GGA-PBE predicts that tetragonal rutile SnO2 (+3% isotropic strain within the (001) plane) has a computed min. direct gap of 0.592 eV. When unstrained SnO2 (P42/mnm) is measured, the band gap is 3.5 eV (approximate).

GLLB-SC gives Zr3TiS4Se4 (P3m1) an electron effective mass m* of 0.76 m0.

GGA-PBEsol predicts that MoNb7N8 (P2/m) has a ΔEf of -1.08 eV/atom.

GGA-PBE predicts that Sn2ZrTiO6 (Pmm2) (uniaxial strain ∥ [001]: +2%) has an electron effective mass m* of 0.34 m0.